Crystal	Symmetry	Case	Method	Result
MgPt3	Pm-3m	neutral Mg vacancy, Mg-rich	r²SCAN	ΔEf 3.23 eV
magnesium mercury zinc selenide (Mg2HgZnSe4)	I-42m	-	G0W0 with spin-orbit coupling	computed band-gap energy 2.44 eV